With GGA-PBEsol, we obtain for a neutral Si-on-Al antisite defect (Si_Al) in Al1 Si1 Y1 in #157 (54-atom cell, from the pure elements) a ΔEf of 0.44 eV. With GGA-PBEsol, we obtain for the (11-20) surface of MgLaNi2P2 in P-3m1 (5.9 Å film) a density of states N(E) averaged over approximately EF ± 0.2 eV of 0.596 states/eV per atom.